First-principles data

uncovered (0001) face of ruthenium, band of the symmetric C-H stretch of CH3 bonded to three Ru (2 modes per cell) at the reacting site before the step AlMe2* → AlMe* + Me* (earlier: AlMe3 monomer dissociates at its bond to Me), in-plane cell area of 1.0 nm²
functional: PBEsol
remark: one Me had left the Al atom beforehand, which the equation doesn't show; other bonds also changed, which the equation doesn't show
d$_{avg}$ of the bonds involved in the stretching mode: 1.136 Å

α-cristobalite SiO2(101) with 4.9 single silanols per nm², band of the antisymmetric Ru-C stretch of CH bonded to two C and Ru (mixed with the skeletal bend at CH bonded to two C and Ru; one mode per cell) at the reacting site before the step O-Ru(C5H5)* + HCOOH → O-Ru(O2CH)* + CpH (earlier: RuCp2 binds at O-H and loses Cp as CpH), 1.6 nm² cell
functional: rev-vdW-DF2
d$_{avg}$ of the bonds involved in the stretching mode: 2.096 Å

dimerized Si(100) slab (2×1 reconstruction, one terminal H per dimer atom), band of the Mo-O stretch of O bonded to Mo (one mode per cell) at the reacting site after the step Si-H* + MoOCl4 → Si-MoOCl3* + HCl, in-plane cell area of 1.2 nm²
functional: rev-vdW-DF2
remark: the product may have lower forms
d$_{avg}$ of the bonds involved in the stretching mode: 1.680 Å

bare hexagonal-structure La$_2$O$_3$(0001) slab, band of the antisymmetric La-O stretch of O bonded to three La and Mo (mixed with the La-O stretch of O bonded to La and Mo; 2 modes per cell) at the reacting site after the step MoO2Cl2 → MoO2Cl* + Cl*, in-plane cell area of 1.2 nm²
functional: rev-vdW-DF2
remark: the product may have lower forms
d$_{avg}$ of the bonds involved in the stretching mode: 2.354 Å

TiN(111), with a full layer of NH in the places of the next N, band of the antisymmetric Ti-N stretch of NH bonded to three Ti (mixed with the Ti-N stretch of NH bonded to three Ti; 19 modes per cell), 0.9 nm² cell
functional: rev-vdW-DF2
remark: an idealized termination
d$_{avg}$ of the bonds involved in the stretching mode: 2.037 Å

bare Mo(110), band of the antisymmetric Mo-O stretch of O bonded to three Mo (the lower in wavenumber of 2 such; one mode per cell) at the reacting site after the step OMe* → O* + CH3* (earlier: OMe is adsorbed alone), 1.1 nm² cell
functional: r2SCAN+rVV10
remark: the product may have lower forms
d$_{avg}$ of the bonds involved in the stretching mode: 2.080 Å
longitudinal interatomic force constant (Cartesian IFC) of the bond: 7.5 eV/Å²

bare α-Al$_2$O$_3$(0001) slab, band of the Al-F stretch of F bonded to Al (one mode per cell) at the reacting site after the step MoF6 → MoF5* + F*, in-plane cell area of 1.4 nm²
functional: rev-vdW-DF2
remark: the product may have lower forms
d$_{avg}$ of the bonds involved in the stretching mode: 1.684 Å

amorphous InGaZnO4 with 6.9 OH per nm², band of the O-H stretch of hydrogen-bonded OH bonded to Ga and In (the higher in wavenumber of 2 such; one mode per cell) at the reacting site after the step O-H* + MoO2Cl2 → O-MoO2Cl* + HCl, 1.2 nm² cell
functional: r2SCAN+rVV10
remark: one small patch, and a learned potential made the glass; the product may have lower forms
d$_{avg}$ of the bonds involved in the stretching mode: 0.981 Å
longitudinal interatomic force constant (Cartesian IFC) of the bond: 40.5 eV/Å²
H···O hydrogen-bond length: 1.78 Å

amorphous Si3N4 with 4.3 NH2 and 4.3 NH per nm², band of the symmetric N-H stretch of weakly hydrogen-bonded NH2 bonded to Si (one mode per cell) at the reacting site after the step N-H* + SiMe3(NMe2) → N-SiMe3* + HNMe2, 1.2 nm² cell
functional: rev-vdW-DF2
remark: one small patch, and a learned potential made the glass; the product may have lower forms
d$_{avg}$ of the bonds involved in the stretching mode: 1.028 Å

bare Ir(111), band of the symmetric C-H stretch of CH2 bonded to C and Ir (one mode per cell) at the reacting site after the step Ru(EtCp)2 → C14H17Ru* + H* (Ru(EtCp)2 dissociates at a C-H bond of an ethyl's CH3), 1.0 nm² cell
functional: r2SCAN+rVV10
remark: the product may have lower forms
d$_{avg}$ of the bonds involved in the stretching mode: 1.096 Å
longitudinal interatomic force constant (Cartesian IFC) of the bond: 28.9 eV/Å²

bare Ge(001)-2×1, band of the antisymmetric As-H stretch of AsH2 bonded to Ge (one mode per cell) at the reacting site after the step AsH3(g) → AsH2* + H* (at the two atoms of one dimer (bare Ge and bare Ge)), in-plane cell area of 2.6 nm²
functional: rev-vdW-DF2
remark: the product may have lower forms
d$_{avg}$ of the bonds involved in the stretching mode: 1.541 Å

bare Al(111), band of the Al-Mo stretch of Mo bonded to three Al, two Cl and two O (mixed with the motion of the slab's own bonds; one mode per cell) at the reacting site after the step MoO2Cl2 → MoO2Cl* + Cl*, 1.1 nm² cell
functional: r2SCAN+rVV10
remark: the product may have lower forms
d$_{avg}$ of the bonds involved in the stretching mode: 2.596 Å
longitudinal interatomic force constant (Cartesian IFC) of the bond: 4.8 eV/Å²